Simulation summary

[r²SCAN+SOC] 9R-RuBaO3: average DOS within approximately ±0.4 eV of the Fermi level = 0.580 states/eV per atom
[r²SCAN+rVV10] Hg3STe2 [Imm2], (010) surface, 6.7 Å film (remark: doubtful: it includes the strain energy of another functional's geometry): surface energy = 0.27 J/m²
[r2SCAN meta-GGA] Ru2SrO6 [P-31m, trigonal], platinum on the ruthenium site, 1 in 6: cell parameter a = 5.267 angstrom, unit-cell edge length c = 5.149 angstrom, ⟨d⟩ from the doped site to its 6 NNs = 1.992 angstrom, ΔV_atom/V_atom = 0.620 %
[r²SCAN+rVV10] Sr2Ni3Pd3Sn [P1]: average DOS within approximately ±0.4 eV of the Fermi level = 0.679 states/eV per atom, enthalpy of mixing ΔH_mix from the C2/m end members Sr2Pd6Sn and Sr2Ni6Sn = 15.67 meV per atom
[DFT (PBEsol)] Mo6BaTe6 [P-6, hexagonal], neutral tellurium vacancy (site 1 of 2), 26-atom cell, from the pure elements: E_form = 2.56 eV
[r2SCAN meta-GGA] Sn2InAg3 [Cmcm, orthorhombic], (010)-oriented surface, 8.5 Å film: work function Φ = 4.45 eV
[r²SCAN+rVV10] AuPd6Fe2 [Fmmm, orthorhombic], neutral hydrogen interstitial defect, 27-atom cell: average DOS within approximately ±0.4 eV of the Fermi level = 0.615 states/eV per atom, spin polarization P close to the Fermi level = -52.26 %, net magnetic moment of the simulation cell (spin only) = 25.28 μB, largest single-site spin moment (m_max) = 3.498 μB
[r²SCAN+rVV10] Zn2PdZr3 [P4/mmm, tetragonal], neutral zirconium-on-zinc antisite defect, 24-atom cell: average DOS within approximately ±0.4 eV of the Fermi level = 0.786 states/eV per atom